Simulation summary

moschelite (dimercury diiodide), +0.75% [100] uniaxial strain | rev-vdW-DF2 | energy relative to the unstrained cell: 0.008 meV/atom | uniaxial stress, positive in tension: -0.021 GPa
alpha-tin(II) oxide, +0.5% (001) biaxial strain | PBE+D3(BJ) | lowest optical phonon at the zone centre (negative if imaginary): 110.2 cm⁻¹
NiAs-type PtSn (space group P63/mmc) | WC | density of states at the Fermi level: 0.391 states/eV per atom | mean Fermi velocity: 9.338 10⁵ m/s
LaGe₂TaO₆ (space group C2/m) | DFT (PBEsol) | density: 6.330 g/cm³ | mean distance to the nearest neighbour: 1.999 Å | lattice constant a: 9.800 Å | lattice constant b: 5.463 Å | lattice constant c: 6.656 Å | β of the conventional cell: 124.3 °
ordered In₁.₅Al₀.₅O₃ (space group R3) | SevenNet-l3i5 (machine-learned potential) | elastic constant C44: 66.83 GPa | Poisson's ratio (Hill average): 0.310 | longitudinal speed of sound in a polycrystal: 6.325 km/s | transverse speed of sound in a polycrystal: 3.322 km/s | elastic Debye temperature: 483.7 K
Al₂BN₃ (space group P3m1) | DFT (r2SCAN) | hole mass (harmonic mean over directions): 0.791 m_e
Pb₃CdS₄ (space group R3̄m), +1% (0001) biaxial strain | DFT (LDA) | volume: 23.4 Å³ per atom
ordered Ga₀.₅Al₀.₅Sb (space group P4̄m2), keeping the GaAlBi₂ lattice | DFT (PBE) (remark: doubtful) | shear modulus (Hill average): 22.24 GPa | Young's modulus (Hill average): 52.69 GPa | elastic constant C11: 61.45 GPa | elastic constant C12: 5.36 GPa | elastic constant C13: 16.75 GPa | elastic constant C33: 50.03 GPa